Calculated properties

formula, space group, case, expt., functional, remark, surface energy [J/m2]
Si₄TiW (110) surface, "F222, no. 22", 6.1-Å-thick slab, -, rev-vdW-DF2, doubtful: it includes the strain energy of another functional's geometry, 2.61
Os, P63/mmc, "(10-10) surface, 14.2 Å film", -, PBEsol+SOC, doubtful: it includes the strain energy of another functional's geometry, 3.83
rutile-type O₂Zr (001) surface, -, 6.5-Å-thick slab, O2Zr (phase not stated): mean surface energy = 0.6 J/m², r²SCAN, doubtful: it includes the strain energy of another functional's geometry, 1.63
ScGa2Al3N6, C2/m, "(010) surface, 4.5 Å film", -, RPBE, doubtful: it includes the strain energy of another functional's geometry, 2.70
LiNiSSe (11-20) surface, "P3m1, no. 156", 6.9-Å-thick slab, -, GGA-PBE, doubtful: it includes the strain energy of another functional's geometry, 0.54
AsIn₅P₂Sb₂ (11-20) surface, "R3m, no. 160", 8.7-Å-thick slab, -, PBEsol+D3(BJ), doubtful: it includes the strain energy of another functional's geometry, 0.70
AgSe₂Sn (11-20) surface, "R-3m, no. 166", 6.1-Å-thick slab, -, PET-MAD-S 1.6 (machine-learned potential), -, 0.34
tetragonal C₂La (110) surface, "I4/mmm, no. 139", 14.0-Å-thick slab, -, r²SCAN, -, 0.66
Co₂GaLiO₄ (010) surface, "C2/m, no. 12", 4.2-Å-thick slab, -, r2SCAN+rVV10, -, 1.94
ε-FeSi, P213, "(001) surface, 20.0 Å film", -, r²SCAN, doubtful, 2.72
PtSn₄ (001) surface, "Ccce, no. 68", 12.8-Å-thick slab, -, r²SCAN, doubtful: it includes the strain energy of another functional's geometry, 0.67
RhSn (001) surface, "P2₁3, no. 198", 5.1-Å-thick slab, -, optB88-vdW, doubtful: it includes the strain energy of another functional's geometry, 0.91